Calculated properties

inverse perovskite LiBaF$_{3}$
functional: optB88-vdW
remark: without LO-TO splitting
highest zone-center phonon frequency: 370 cm⁻¹

Cs$_{2}$PdBr$_{4}$ in No. 123
functional: PBEsol
remark: without LO-TO splitting
highest zone-center phonon frequency: 252 cm⁻¹

Ge$_{3}$Si in No. 115, +2% uniaxial strain along [001]
functional: PET-OMat-S (machine-learned potential)
remark: without LO-TO splitting
highest zone-center phonon frequency: 380 cm⁻¹

InAsO$_{4}$ in No. 152
functional: MACE-MPA-0 (machine-learned potential)
remark: without LO-TO splitting
highest zone-center phonon frequency: 875 cm⁻¹